DFT results

PET-OMat-S (machine-learned potential) run on ordered Hf₀.₂₅Zr₀.₂₅Ti₀.₅O₂ (P422, No. 89) finished: volume = 11 Å³/atom